Computed values

Task: estimate the WC result for a Ti atom occupying a Hf lattice site in a sheet of HfS₂ (25% Ti doping).
Answer: conduction band minimum below the vacuum level 5.55 eV

Task: estimate the LAK result for the (10-11) surface plane of rhombohedral CdPbO₃ (R-3) (film thickness 9.3 Å).
Answer: conduction band minimum below the vacuum level 5.96 eV

Q: What does SOGGA give for the (100) surface plane of tetragonal Na₂TlPS₄ (I-42m) (film thickness 10.6 Å)?
A: The conduction band minimum below the vacuum level is 3.02 eV.

Task: estimate the hybrid DFT (HSE06) result for the (11-20) surface of CuHfNS (R-3m) (3.6 Å film).
Answer: conduction band minimum below the vacuum level 3.97 eV

Task: estimate the DFT (PBEsol) result for a 2D sheet of LuOBr.
Answer: conduction band minimum below the vacuum level 3.36 eV

Task: estimate the DFT (PBEsol) result for the (100) surface plane of tetragonal HgZn₄Te₅ (I-4m2) (film thickness 4.4 Å).
Answer: conduction band minimum below the vacuum level 3.35 eV

Task: estimate the DFT (PBEsol) result for the (100) surface plane of monoclinic CaAlSiN₃ (P2₁) (film thickness 9.8 Å).
Answer: conduction band minimum below the vacuum level 1.41 eV

Q: What does HSE03 give for the (010) surface of InNbO4 (P2/c) (5.8 Å film)?
A: The conduction band minimum below the vacuum level is 3.63 eV.